DFT results

When CaAuSb (P63mc) is calculated with DFT (r2SCAN), the average volume of calcium atoms by Bader partitioning is 14.4 Å³, the average volume of gold atoms by Bader partitioning is 29.0 Å³ and the average volume of antimony atoms by Bader partitioning is 31.9 Å³. When La2GaBi (Cmcm) is calculated with r2SCAN+rVV10, the 450 nm reflectance is 44 %, the 550 nm reflectance is 42 %, the 633 nm reflectance is 43 % and the 650 nm reflectance is 44 %. When Na4Rh3TcS8 (R-3m) is calculated with DFT (r2SCAN), the magnetization M is 0.00 Bohr magnetons per atom. We ran DFT (r2SCAN) on Ti4CuAu (P4/mmm) and found that its average volume of titanium atoms by Bader partitioning is 13.2 Å³, its average volume of copper atoms by Bader partitioning is 18.3 Å³ and its average volume of gold atoms by Bader partitioning is 23.0 Å³. We ran DFT (r2SCAN) on FeNiPt2 (P4/mmm) and found that its bulk elastic modulus is 232 GPa. We ran DFT (r2SCAN) on PrGaTeO6 (P-31c) and found that its closest Te–O contact distance is 1.93 angstrom, its closest Ga–O contact distance is 1.98 angstrom and its closest Pr–O contact distance is 2.43 angstrom. We ran DFT (r2SCAN) on HfPt6Ga (P4/mmm) and found that its closest Pt–Ga contact distance is 2.78 angstrom, its NN Pt–Pt separation is 2.78 angstrom and its closest Hf–Pt contact distance is 2.81 angstrom. We ran r2SCAN+rVV10 on Rb2MgSe2 (Ibam) and found that its modulus of the magnesium nuclear quadrupole coupling e²Qq/h is 2.88 MHz, its Mg NQR frequency ν_NQR (highest line) is 0.864 MHz, its selenium electric field gradient (Vzz) is -4.74 ×10²¹ V/m² and its EFG asymmetry parameter η at the Se site is 0.17.